DFT results

[r2SCAN+rVV10] PtTi2Te6 (space group No. 162): bare plasma frequency ωpl = 1.55 eV, Fermi-surface rms average of vF = 2.36 ×10⁵ m/s, resistivity–mean free path product (ρλ) = 66.2 ×10⁻¹⁶ Ω m², minimum plasma frequency = 0.28 eV, largest principal plasma frequency = 1.89 eV, ρλ product along the best axis = 45.6 ×10⁻¹⁶ Ω m²
[r2SCAN] CuMnNbS4 (space group No. 74): maximum ρλ over the transport axes = 38.2 ×10⁻¹⁶ Ω m²
[r2SCAN+rVV10] KNp2S4 (space group P2/m): main component Vzz of the EFG tensor at K = -1.37 ×10²¹ V/m², η of the EFG at K = 0.51, magnitude of the K quadrupole coupling constant = 2.00 MHz, highest nuclear quadrupole resonance frequency of potassium = 1.04 MHz
[r2SCAN] LaIrGe (space group No. 62), iridium-193 Mössbauer spectra: Ir Mössbauer shift δ (w.r.t. Ir metal) = 0.56 mm/s
[r2SCAN+U+rVV10] Rb3Hg2MnCl9 (space group No. 164): ΔE to next VB (same spin) = 0.28 eV
[r2SCAN shifted to the HSE06 gap] LaNb(PO4)2(SO4) (space group No. 9): refractive index for 589 nm light polarised parallel to the b-axis = 1.73, refractive index (589 nm, 6° from c) = 1.74, RI at 589 nm (almost normal to the bc plane) = 1.77
[r2SCAN+rVV10] Li3Cr2PaTe6 (space group No. 12): μ_Cr = 3.63 Bohr magnetons, μ_Pa = 0.81 Bohr magnetons
[r2SCAN] La2RhPt (space group No. 38): PDOS(EF) of lanthanum 5d orbitals per eV per atom of La = 0.62, PDOS(EF) of lanthanum 4f orbitals per eV per atom of La = 0.055, PDOS(EF) of rhodium 4d orbitals per eV per atom of Rh = 0.15, PDOS(EF) of platinum 5d orbitals per eV per atom of Pt = 0.085
[r2SCAN] La12Co5Sn (space group No. 71), tin-119 Mössbauer spectra: tin isomer shift referenced to SnO2 or CaSnO3 = 1.86 mm/s, quadrupole splitting (QS) at the Sn site = -0.36 mm/s, main component Vzz of the EFG tensor at Sn = 4.16 ×10²¹ V/m², η of the EFG at Sn = 0.49
[r2SCAN] Cu4P (space group No. 121): Cu–P nearest-neighbor distance = 2.28 Å
[r2SCAN shifted to the HSE06 gap] TlNpVO6 (space group No. 5): direct-transition absorption onset at α = 1 × 10⁴ cm⁻¹ = 4.11 eV, calculated absorption onset relative to the band gap = 0.90 eV, direct-transition absorption onset at α = 10 × 10⁴ cm⁻¹ = 4.81 eV, 589 nm absorption coefficient due to k-conserving transitions = 0.00 per μm, η_max of an ideal 0.5 μm thick solar cell (direct transitions only) = 0.3 %
[r2SCAN] AgScW2O8 (space group No. 15): W–O nearest-neighbor distance = 1.78 Å, Sc–O nearest-neighbor distance = 2.07 Å, Ag–O nearest-neighbor distance = 2.30 Å